ZnSiN$_{2}$ (zinc silicon nitride) (R3m) was studied in MACE-MPA-0 (machine-learned potential), where its atomic volume equals 11 A^3/atom.
Within r2SCAN+rVV10, AlBN$_{2}$ (P-6m2) (remark: doubtful: two programs disagree under rev-vdW-DF2) is found to have an atomic volume of 12 A^3/atom.
Within DFT-PBE, PbSiGe2 (R3m) (-1% biaxial strain in the (11-20) plane) is found to have an atomic volume of 27 A^3/atom.
Li$_{2}$MgSi$_{2}$O$_{6}$ (R-3) was studied in rigid-ion Morse (force field), where its atomic volume equals 9 A^3/atom.